Simulation summary

Task: estimate the r2SCAN result for the (100) surface of Al6SiTe3O20 in Cmmm.
Answer: surface energy 1.23 J/m²

Q: What does r2SCAN+U give for Cs4KNiO4 in P2_1/c?
A: The computed minimum direct energy gap is 1.22 eV and the computed E_g^SOC is 1.17 eV.

Q: What does r2SCAN+U give for Hg2Ni3TeO8 in P4_332 (remark: the magnetic order is undecided)?
A: The magnetic moment per atom is 0.14 Bohr magnetons per atom.

Task: estimate the r2SCAN result for SrAl2GeO6 in C2/m.
Answer: magnetic moment per atom 0.00 Bohr magnetons per atom

Q: What does r2SCAN+U give for the (10-11) face of 9R-BaMnO3?
A: The VBM depth below vacuum is 4.28 eV.

Q: What does r2SCAN give for Pb2CdS3 in P-3m1?
A: The r2SCAN electronic dielectric constant is 11.45.

Q: What does r2SCAN give for Th2SiH2S in P-6m2?
A: The shear modulus G is 58 GPa and the modulus of elasticity is 147 GPa.

Task: estimate the r2SCAN result for LaZn2NbN4 in I-42m.
Answer: computed E_g 1.72 eV